{"formula": "bare TiN (100) substrate", "case": "surface Ti atom (bonded to 5 N, and to Ga of the adsorbate; 0.1 Å below the adsorbate-free surface's top heavy atom) beside intact adsorbed GaCl3, adsorbed at a surface density of 0.86 × 10¹⁴ per cm²", "xc": "PBEsol ΔSCF on r2SCAN+rVV10 geometries", "remark": "its lab check passed, but had no case like this; partly dissociated, with a bond stretched by over 18%; at best metastable, as a reacted form is lower", "Ti 2p3/2 BE shift from the substrate signal [eV]": 0.09}
{"formula": "bare TiO₂ rutile (110) surface", "case": "surface Ti atom (bonded to 5 O, and to C of the adsorbate; 0.9 Å below the adsorbate-free surface's top heavy atom) beside the adsorbed product of the step ZnEt2 → ZnEt* + Et*, adsorbed at a surface density of 0.87 × 10¹⁴ per cm²", "xc": "r2SCAN ΔSCF on r2SCAN+rVV10 geometries", "remark": "its lab check passed, but had no case like this; the product may have lower forms; less sure, as electrons probably drifted into a level that the hole pulls down; less sure for a transition metal in a compound", "Ti 2p3/2 BE shift from the substrate signal [eV]": -0.50, "final-state (screening) contribution to the Ti 2p3/2 binding energy shift from the substrate line [eV]": 0.14}
{"formula": "bare C54-TiSi2(001)", "case": "surface Ti atom (bonded to H and 7 Si, and to C of the adsorbate; level with the adsorbate-free surface's top heavy atom) beside intact adsorbed SiH3(NiPr2), coverage 0.64 per nm²", "xc": "PBEsol ΔSCF on r2SCAN+rVV10 geometries", "remark": "its lab check passed, but had no case like this; the thin slab distorts; the surface is metastable, as it has a lower form; a bond of the surface opens", "Ti 2p3/2 BE shift from the substrate signal [eV]": 0.50}
{"formula": "bare Ta(110)", "case": "Ti atom (in Cl2Ti; bonded to 2 Cl, and to 3 Ta of the surface) of the adsorbed product of the step TiCl3* → TiCl2* + Cl* (earlier: TiCl4 dissociates at its bond to Cl), coverage 0.81 per nm²", "xc": "r2SCAN ΔSCF on r2SCAN+rVV10 geometries", "remark": "not checked against measurements; may be in another magnetic state; the product may have lower forms; may include a change of magnetic state; less sure for a transition metal in a compound", "Ti 2p3/2 BE shift from Ti with 4 bonded Cl neighbors in TiCl₄ vapor (WF of the adsorbate-free surface added) [eV]": -7.15, "final-state (FS) term of the Ti 2p3/2 CLS (ref. Ti bound to 4 Cl in TiCl₄ gas, adsorbate-free surface WF added) [eV]": -4.70}